Calculations on a SnGa2In(100) slab (P4/nmm) (9.8 Å thick) with DFT-LDA yield a WF of 4.14 eV. With HLE17, we obtain for the (110) surface of Ga8Sn (I4/mmm) (6.1 Å film) a WF of 4.99 eV. With SOGGA, we obtain for the (110) surface of MnRuNiAl (F-43m) (4.1 Å film) a WF of 4.68 eV. Calculations on a SnInCu(101) slab (P42/mmc) (3.6 Å thick) with r2SCAN+SOC yield a WF of 4.23 eV. Calculations on the (101) surface of Nb2Rh (I4/mcm) (4.0 Å film) with r2SCAN+SOC yield a WF of 4.12 eV. Calculations on the (110) surface of VCo4Al5 (P4/mmm) (7.9 Å film) with SCAN+rVV10 yield a WF of 4.85 eV. With rev-vdW-DF2, we obtain for the (110) surface of SrRhAuGa2 (P4/nmm) (6.5 Å film) a WF of 3.76 eV. With r2SCAN meta-GGA, we obtain for an Al2MoWN4(11-20) slab (P3m1) (7.5 Å thick) a WF of 3.73 eV. With DFT-LDA, we obtain for a (001) thin film of AgFe2S3 (thickness ≈ 11 Å, Te substituted for the outermost S) a WF of 4.98 eV. With DFT-LDA, we obtain for a WZrSi(001) slab (Pnma) (8.2 Å thick) a WF of 4.34 eV. Calculations on a Ni2RhNb(001) slab (Pmmn) (13.8 Å thick) with GGA-PBEsol yield a WF of 4.66 eV. Calculations on a NiCaAsN(100) slab (P4/nmm) (7.3 Å thick) with GGA-PBEsol yield a WF of 3.21 eV.